First-principles data

(100) surface of β-ZrF$_{4}$ with one ZrF$_{4}$ unit added, ligand transfer F* + AlCl(CH3)2 → Cl* + AlF(CH3)2, which hands Cl to the added Zr atom (originally bonded to 6 F; already with 2 Cl in place of as many F), surface unit cell of 1.54 nm² by ωB97M-V//r2SCAN+rVV10 (remark: not checked against measurements) → adsorption energy before reaction (negative if bound) -1.72 eV, ΔE$_{r}$ from isolated reactants to desorbed products 0.20 eV, reaction energy before product desorption, relative to the separated reactants -0.89 eV, reaction energy of the product desorption step 1.09 eV, energy of the separated products relative to the separated reactants, in the most stable surface configuration found 0.08 eV
BiSbTe$_{3}$ [P2/m], cobalt substitutional on antimony, alloy with ordered site occupancies by r2SCAN+rVV10 with HSE06 band edges (remark: an unsure finite-size correction; a charge may not be stable; such peaks were too low in GaN; this method missed its lab check on levels) → vertical emission energy for radiative hole capture by the -2 state 0.33 eV
rutile (titanium dioxide), tantalum substitutional on titanium, charge 0, spin 1/2, about C2v symmetry, nucleus: O with 3 Ti at 1.86 to 2.03 Å, 2.03 Å from the atom with the most spin, mean of 2 alike, the lower in isotropic coupling's size of 2 such by r2SCAN on HSE06 geometries (remark: the defect's images may have set the spin's place) → local spin population from Voronoi analysis 0.009 electrons
molybdenite (molybdenum disulfide) [P6$_{3}$/mmc], defect pair of a carbon substitutional on sulfur and a carbon substitutional on sulfur, 2H polytype, at the measured lattice, charge -1, D3h symmetry, local vibrational mode: the 5th highest of 5, mostly of atoms other than the defect's C and C, in a phonon gap by r2SCAN meta-GGA (remark: its lab check passed, but had no case like this) → harmonic vibrational frequency shift on substituting ¹³C for both ¹²C atoms of the defect -0.5 1/cm
the reaction Si3H8* → SiH3SiH2* + SiH3* on Si-terminated C54-TiSi2(111) precovered with 1.7 C6H6 per nm², 1.82 nm² cell by optB88-vdW//rev-vdW-DF2 (remark: the same calculation in rev-vdW-DF2 missed its lab check on clean surfaces' barriers; it binds differently on the clean surface; the clean surface's cell may differ in width) → transition-state energy relative to that on the clean surface, both referenced to the gas phase 0.58 eV
an adlayer of atomic P on Al-terminated Ni2Al3(10-11), 1.21 nm² cell by optB88-vdW//rev-vdW-DF2 (remark: not checked against measurements) → mean formation energy per adsorbate at 10.8 per nm², against PH$_{3}$(g) and H$_{2}$(g) -0.79 eV, mean formation energy per adsorbate at 12.4 per nm², against PH$_{3}$(g) and H$_{2}$(g) -0.67 eV, mean formation energy per adsorbate at 13.2 per nm², against PH$_{3}$(g) and H$_{2}$(g) -0.62 eV
Mo replacing Cu at the (211) twin in θ CuAl$_{2}$, area per solute atom of 0.74 nm² by DFT (PBEsol) (remark: not checked against measurements) → solute binding energy at the most stable site relative to a substitutional site in bulk CuAl$_{2}$, negative if bound -0.65 eV
Ga$_{2}$O$_{3}$ with an amorphous structure, Ga atom (bonded to 4 O at 1.83 to 1.90 Å), quenched, defect-free, sample ID 6 by r2SCAN with semicore states (remark: such values missed their lab check; a learned potential made the glass) → NQCC C_Q for Ga-71 17.3 MHz